compound & symmetry & system & theory & remark & result \\
\hline
AuCu3-type In3Y & Pm-3m, No. 221 & (001) plane strained biaxially by -4.5%, remaining dimensions unchanged & DFT-r2SCAN & doubtful & mean Fermi velocity 6.882 10⁵ m/s \\
luzonite Ga3AlAs4 & P-43m & - & PET-MAD-S 1.6 (machine-learned potential) & - & mean lattice thermal conductivity at 300 K 32.06 W/(m K); mean lattice thermal conductivity at 300 K with a single isotope of each element 32.67 W/(m K) \\